Al3Rh2Ir (P4/mmm) was studied in DFT-PBEsol, where its elastic stiffness coefficient c33 equals 346.2 GPa, its elastic stiffness coefficient c44 equals 126.7 GPa, its maximum zone-centre vibrational frequency of the computational cell equals 413.9 cm⁻¹, its Poisson's ratio (Hill) equals 0.284, its polycrystalline P-wave velocity equals 6.110 km/s and its speed of sound (shear waves, polycrystal) equals 3.358 km/s.
Ga2Ag3Cu3Ca4 (R-3m) (1:1 superlattice) was studied in DFT-PBEsol, where its elastic stiffness coefficient c33 equals 99.44 GPa, its elastic stiffness coefficient c44 equals 21.79 GPa, its Poisson's ratio (Hill) equals 0.321, its polycrystalline P-wave velocity equals 4.159 km/s, its speed of sound (shear waves, polycrystal) equals 2.134 km/s and its Debye temperature derived from elastic moduli equals 266.0 K.